Simulation summary

A C atom (bonded to 3 H and Si; C-Si 1.83 Å; one of 2 alike) of intact adsorbed SiMe3Cl on pristine (10-10) facet of β-phase Si₃N₄ (coverage = 0.76/nm2) was studied in HSE06 ΔSCF on r2SCAN+rVV10 geometries (remark: not checked against measurements; at best metastable, as a reacted form is lower), where its core-level C 1s binding-energy shift (relative to C bonded to 3 H and Si in gaseous SiMe3Cl) equals -0.01 eV. Within PBEsol ΔSCF on r2SCAN+rVV10 geometries, a C atom (bonded to H and 2 C; one of 3 alike) of intact adsorbed Sc(MeCp)3 on α-cristobalite SiO2(101) with 4.9 single silanols per nm² (coverage 0.61 per nm²) (remark: not checked against measurements; partly dissociated, with a bond stretched by over 18%) is found to have a core-level C 1s binding-energy shift (relative to C bonded to H, 2 C and Sc in gaseous Sc(MeCp)3, a mean over 3 such atoms) of -0.94 eV. A C atom (in C3H10NSi; bonded to 3 H and Si; one of 3 alike) of reacted SiMe3(NHSiMe3) (split into C3H9Si (on O) and C3H10NSi (on Hf)) on bare monoclinic HfO2(-111) (coverage 0.76 per nm²) was studied in HSE06 ΔSCF on r2SCAN+rVV10 geometries (remark: not checked against measurements; other products may be lower), where its core-level C 1s binding-energy shift (relative to C bonded to 3 H and Si in gaseous SiMe3(NHSiMe3)) equals -0.44 eV. A C atom (bonded to O and Cr; one of 3 alike) of intact adsorbed Cr(CO)6 on Ru(0001) surface with a 1/4 ML p(2×2) oxygen adlayer in hcp hollow sites (coverage = 0.99/nm2) was studied in r2SCAN ΔSCF on r2SCAN+rVV10 geometries (remark: not checked against measurements; at best metastable, as a reacted form is lower), where its core-level C 1s binding-energy shift (relative to C bonded to O and Cr in gaseous Cr(CO)6, after adding the adsorbate-free surface's work function) equals -2.11 eV, its initial-state part of the C 1s shift (relative to C bonded to O and Cr in gaseous Cr(CO)6, after adding the adsorbate-free surface's work function) equals 0.40 eV and its final-state (screening) part of the C 1s shift (relative to C bonded to O and Cr in gaseous Cr(CO)6, after adding the adsorbate-free surface's work function) equals -2.51 eV. A C atom (in C2H7InNO; bonded to 3 H and N; one of 2 alike) of the adsorbed product of the step O-In(NMe2)2* + H2O → O-In(NMe2)(OH)* + HNMe2 (earlier: In(NMe2)3 monomer binds at O-H and loses NMe2 as HNMe2) on hydroxylated wz-ZnO(0001) (5.6 μ-OH nm⁻²) (coverage = 0.92/nm2) was studied in r2SCAN ΔSCF on r2SCAN+rVV10 geometries (remark: not checked against measurements; the slab has an unscreened polarization field; the product may have lower forms), where its core-level C 1s binding-energy shift (relative to C bonded to 3 H and N in gaseous In(NMe2)3) equals -2.12 eV, its initial-state part of the C 1s shift (relative to C bonded to 3 H and N in gaseous In(NMe2)3) equals -0.88 eV and its final-state (screening) part of the C 1s shift (relative to C bonded to 3 H and N in gaseous In(NMe2)3) equals -1.24 eV. Within PBEsol ΔSCF on r2SCAN+rVV10 geometries, a C atom (bonded to H and 2 C; one of 3 alike) of intact adsorbed pyridine on Si(111):F with a single F on every topmost Si atom (coverage = 0.87/nm2) (remark: not checked against measurements; an idealized termination; less sure, as electrons probably drifted into a level that the hole pulls down) is found to have a core-level C 1s binding-energy shift (relative to C bonded to H and 2 C in gaseous pyridine, a mean over 3 such atoms) of 0.98 eV. A C atom (in C2H5Zn; bonded to 2 H, C and Zn) of the adsorbed product of the step ZnEt2 → ZnEt* + Et* on bare Cu(100) surface (coverage = 0.99/nm2) was studied in RPBE ΔSCF on r2SCAN+rVV10 geometries (remark: not checked against measurements; the product may have lower forms), where its core-level C 1s binding-energy shift (relative to C bonded to 2 H, C and Zn in gaseous ZnEt2, after adding the adsorbate-free surface's work function) equals -1.82 eV. A C atom (in C6H16NSi; bonded to 3 H and C; C-C 1.53 Å) of reacted SiH3(NiPr2) (split into C6H16NSi (on Al and N) and H (on Al)) on clean AlN(10-10) (coverage = 1.08/nm2) was studied in PBEsol ΔSCF on r2SCAN+rVV10 geometries (remark: not checked against measurements; other products may be lower), where its core-level C 1s binding-energy shift (relative to C bonded to 3 H and C in gaseous SiH3(NiPr2)) equals -0.34 eV. Within PBEsol ΔSCF on r2SCAN+rVV10 geometries, a C atom (bonded to 2 C and 2 Co) of intact adsorbed dicobalt hexacarbonyl tert-butylacetylene on (111) surface of iridium with 25% of its fcc hollows occupied by oxygen in a 2×2 superstructure (coverage = 0.98/nm2) (remark: not checked against measurements; at best metastable, as a reacted form is lower) is found to have a core-level C 1s binding-energy shift (relative to C bonded to 2 C and 2 Co in gaseous CCTBA, after adding the adsorbate-free surface's work function) of -0.90 eV.